| Compound | Space group | Theory | Remark | Result |
|---|---|---|---|---|
| KCrF4 | P4/mbm | r2SCAN+U | - | largest atomic moment 2.37 μB; magnetisation 0.00 T; lead of parallel spins over the best other order -8 meV per magnetic atom |
| Zr5Ir5Bi3Sb2 | Imm2 | HSE06 | - | computed least direct gap 1.55 eV |
| Sr2CrO4Cl | Pbcm | r2SCAN+U | - | computed band gap 0.60 eV |
| rambergite (manganese sulfide) | - | HSE06 | - | computed least direct gap 3.93 eV |
| Si4H | P2/m | PBE | - | volume 21.5 Å³ per atom |
| Ca2Mn2O5 | Pbam | r2SCAN | - | largest atomic moment 3.02 μB; magnetisation 0.00 T; lead of parallel spins over the best other order -132 meV per magnetic atom |
| NaUN2 | R-3m | HSE06 | - | computed least direct gap 2.58 eV; density 8.01 g/cm³ |
| BaCdAs | Cmcm | r2SCAN | - | energy of formation -0.74 eV per atom |
| Ti2NbB6 | P6/mmm | PBE | - | density 5.32 g/cm³; energy above competing phases 1 meV/atom; cohesive energy 7.08 eV/atom; states at Fermi level 0.24 per eV per atom |
| Mn3BiSb | P-6m2 | r2SCAN | - | volume 21.2 Å³ per atom |
| Ru2NbSn | I4/mmm | the RPA on formation and cohesion (on PBEsol's orbitals) | from white Sn | formation energy by the RPA -0.35 eV per atom |
| NaNi12B6 | R-3m | PBE | - | net moment 0.00 μB per atom |